DFT results

An O atom (bonded to 1 In and 2 Ga; 2.57 Å from the defect) at interstitial H (charge -1; as H on metal; nearest metals Zn at 1.7 Å, Ga at 1.7 Å, Zn at 2.7 Å, Ga at 3.2 Å and Ga at 3.2 Å) in amorphous InGaZnO4 was studied in r2SCAN meta-GGA (remark: not checked against measurements; a learned potential made the glass; usually not the lowest form at this charge; without the cell's charged background, about 0.2 eV higher per unit of positive charge; with the core hole its sign may differ), where its O 1s XPS binding energy shift (initial-state approximation) referenced to the mean of all O sites in the defect-free film equals -0.33 eV and its initial-state O 1s core-level binding energy shift relative to the same atom in the defect-free structure equals -0.42 eV.